Calculated properties

With r2SCAN-D4//ωB97X-D3(BJ), we obtain for the gas-phase reaction Ru(dmbd)(CO)2 + Si(NH2)4 → RuH(NHSi(NH2)3)(dmbd)(CO)2 (second reactant: a molecular model of an amino group; surface modeled: silicon nitride; dmbd: 2,3-dimethylbutadiene) (remark: not checked against measurements; the new group bends back onto the metal, which a surface may not allow) a reaction enthalpy ΔHr (298 K) of -38.8 kJ/mol. With ωB97M-V//ωB97X-D3(BJ), we obtain for the vapor-phase protolysis SiCl(CH₃)₂(N(CH₃)₂) + HCl → SiCl₂(CH₃)(N(CH₃)₂) + CH₄ a reaction enthalpy ΔHr (298 K) of -97.2 kJ/mol, a Gibbs free energy change for the reaction at 100 °C and 1 bar of -97.2 kJ/mol, a Gibbs free energy change for the reaction at 200 °C and 1 bar of -97.0 kJ/mol, a Gibbs free energy change for the reaction at 300 °C and 1 bar of -96.5 kJ/mol and a Gibbs free energy change for the reaction at 400 °C and 1 bar of -95.9 kJ/mol. Calculations on the gas-phase abstraction Ni(Me-amd)2 + OH → Ni(CH3NC(CH2)NCH3)(Me-amd) + H2O (Me-amd: N,N'-dimethylacetamidinate) with r2SCAN-D4//ωB97X-D3(BJ) (remark: the same calculation in ωB97M-V missed its lab check on transition metals' reaction enthalpies) yield a reaction enthalpy ΔHr (298 K) of -106.4 kJ/mol. With r2SCAN-D4//ωB97X-D3(BJ), we obtain for the protonolysis reaction MoF₆ + CH₃C(O)OH → Mo(CH₃C(O)O)F₅ + HF in the gas phase (remark: the same calculation in ωB97M-V missed its lab check on transition metals' reaction enthalpies) a reaction enthalpy ΔHr (298 K) of 33.3 kJ/mol. Calculations on gas-phase abstraction from Al(C₂H₅)₃ by atomic chlorine to form Al(CH₃CH)(C₂H₅)₂ and HCl with ωB97M-V//ωB97X-D3(BJ) yield a reaction enthalpy ΔHr (298 K) of -45.4 kJ/mol, a Gibbs free energy change for the reaction at 100 °C and 1 bar of -57.3 kJ/mol, a Gibbs free energy change for the reaction at 200 °C and 1 bar of -60.8 kJ/mol, a Gibbs free energy change for the reaction at 300 °C and 1 bar of -64.3 kJ/mol and a Gibbs free energy change for the reaction at 400 °C and 1 bar of -67.8 kJ/mol. Calculations on RhHCl₂ + AlH₃ → RhH₂Cl + AlH₂Cl (gas-phase ligand exchange) with r2SCAN-D4//ωB97X-D3(BJ) (remark: not checked against measurements) yield a reaction enthalpy ΔHr (298 K) of -115.6 kJ/mol. With PW6B95-D3(BJ)//ωB97X-D3(BJ), we obtain for the gas-phase oxidative addition Pt(CH3)2(CO) + CH4 → PtH(CH3)3(CO) (remark: the same calculation in ωB97M-V missed its lab check on transition metals' reaction enthalpies; a species has a lower, rearranged form) a reaction enthalpy ΔHr (298 K) of 137.2 kJ/mol. With PW6B95-D3(BJ)//ωB97X-D3(BJ), we obtain for TaCl₅ + GeH₄ → TaHCl₄ + GeH₃Cl (gas-phase ligand exchange) (remark: not checked against measurements) a reaction enthalpy ΔHr (298 K) of 57.1 kJ/mol. With PW6B95-D3(BJ)//ωB97X-D3(BJ), we obtain for ReF₆ + AlH(CH₃)₂ → ReHF₅ + Al(CH₃)₂F (gas-phase ligand exchange) (remark: not checked against measurements; strong spin-orbit coupling is left out) a reaction enthalpy ΔHr (298 K) of -110.3 kJ/mol. With PBE0-D3(BJ)//ωB97X-D3(BJ), we obtain for the gas-phase ligand exchange ScBr3 + SiCl4 → ScBr2Cl + SiBrCl3 (remark: not checked against measurements) a reaction enthalpy ΔHr (298 K) of 7.0 kJ/mol. Calculations on the gas-phase oxidative addition Ir(Me-amd)(CO)2 + SiH2Cl2 → IrH(Me-amd)(SiHCl2)(CO)2 (Me-amd: N,N'-dimethylacetamidinate) with PBE0-D3(BJ)//ωB97X-D3(BJ) (remark: the same calculation in ωB97M-V missed its lab check on transition metals' reaction enthalpies) yield a reaction enthalpy ΔHr (298 K) of -84.2 kJ/mol. With PW6B95-D3(BJ)//ωB97X-D3(BJ), we obtain for the gas-phase reaction MoOCl₄ + HBr → MoOBrCl₃ + HCl (remark: the same calculation in ωB97M-V missed its lab check on transition metals' reaction enthalpies) a reaction enthalpy ΔHr (298 K) of -5.7 kJ/mol.